First-principles data

r²SCAN+U+rVV10 gives NiCl2·4H2O (P21/c) a 3p-projected electron count per Cl site in the occupied bands of 5.6 and a VBM-referenced center of mass of the occupied Cl 3p partial DOS of -0.95 eV.
DFT (r2SCAN) predicts that Hf3Ni2CuAl3 (P-62m) has a 5d-projected electron count per Hf site in the occupied bands of 3.1, an E_F-referenced center of mass of the occupied Hf 5d partial DOS of -2.64 eV, a 3d-projected electron count per Ni site in the occupied bands of 8.8, an E_F-referenced center of mass of the occupied Ni 3d partial DOS of -2.51 eV, a 3d-projected electron count per Cu site in the occupied bands of 9.6 and an E_F-referenced center of mass of the occupied Cu 3d partial DOS of -4.42 eV.
DFT (r2SCAN) predicts that Sc6BiAs2Te3 (C2/m) has a 4s-projected electron count per As site in the occupied bands of 1.6, an E_F-referenced center of mass of the occupied As 4s partial DOS of -11.58 eV, a 4p-projected electron count per As site in the occupied bands of 4.1, an E_F-referenced center of mass of the occupied As 4p partial DOS of -3.52 eV, a 5s-projected electron count per Te site in the occupied bands of 1.7 and an E_F-referenced center of mass of the occupied Te 5s partial DOS of -12.39 eV.
DFT (r2SCAN) predicts that In7Sn5 (Pmm2) has a 5s-projected electron count per In site in the occupied bands of 1.4, an E_F-referenced center of mass of the occupied In 5s partial DOS of -4.51 eV, a 5p-projected electron count per In site in the occupied bands of 1.7, an E_F-referenced center of mass of the occupied In 5p partial DOS of -3.76 eV, a 5s-projected electron count per Sn site in the occupied bands of 1.6 and an E_F-referenced center of mass of the occupied Sn 5s partial DOS of -6.49 eV.
DFT (r2SCAN) gives ordered BaZn2Ga0.5Al1.5 (P-4m2) a 4p-projected electron count per Ga site in the occupied bands of 2.8, an E_F-referenced center of mass of the occupied Ga 4p partial DOS of -2.42 eV, a 3p-projected electron count per Al site in the occupied bands of 3.0 and an E_F-referenced center of mass of the occupied Al 3p partial DOS of -2.10 eV.
DFT (r2SCAN) predicts that LaIr2SnP (P4/nmm) has a 5d-projected electron count per La site in the occupied bands of 2.2, an E_F-referenced center of mass of the occupied La 5d partial DOS of -2.86 eV, a 4f-projected electron count per La site in the occupied bands of 0.2, an E_F-referenced center of mass of the occupied La 4f partial DOS of -1.93 eV, a 5d-projected electron count per Ir site in the occupied bands of 8.1 and an E_F-referenced center of mass of the occupied Ir 5d partial DOS of -2.84 eV.
DFT (r2SCAN) predicts that NiPd3Ga4 (R3) has a 3d-projected electron count per Ni site in the occupied bands of 8.9, an E_F-referenced center of mass of the occupied Ni 3d partial DOS of -1.67 eV, a 4d-projected electron count per Pd site in the occupied bands of 9.3, an E_F-referenced center of mass of the occupied Pd 4d partial DOS of -3.61 eV, a 4s-projected electron count per Ga site in the occupied bands of 1.1 and an E_F-referenced center of mass of the occupied Ga 4s partial DOS of -6.84 eV.
DFT (r2SCAN) predicts that SrPd2Sn2 (P21/m) has a 4d-projected electron count per Pd site in the occupied bands of 9.4, an E_F-referenced center of mass of the occupied Pd 4d partial DOS of -3.26 eV, a 5s-projected electron count per Sn site in the occupied bands of 1.5, an E_F-referenced center of mass of the occupied Sn 5s partial DOS of -7.48 eV, a 5p-projected electron count per Sn site in the occupied bands of 2.9 and an E_F-referenced center of mass of the occupied Sn 5p partial DOS of -2.74 eV.